Computed values

We ran HSE06 (on a learned potential's structures, which DFT didn't relax again where its forces were small, with any size correction from that potential's own relaxations, and in HSE06's lattice) on GaCr₃O₆ (space group #141) (ion: Cu, by: interstitial, directions: 1) and found that its copper interstitial migration energy along the most favorable pathway (HSE06) is 5.17 eV.

We ran HSE06 hybrid DFT on europous bromide (space group #205) and found that its calculated energy gap is 3.38 eV.

We ran r2SCAN meta-GGA on Ac3BeN3 (space group P4/mmm) and found that its ΔH_f is -1.12 eV/atom.

When Ga4Al5Sb9 (space group P3m1) is calculated with r2SCAN+rVV10, the bulk modulus K is 57 GPa.